First-principles data

Al$_2$B$_3$N$_5$ (Imm2), under biaxial strain of +2% in the (001) plane, other dimensions fixed by r²SCAN => strain energy E$_s$ 11.62 meV per atom, half-trace of the in-plane stress tensor (compression negative) 12.41 GPa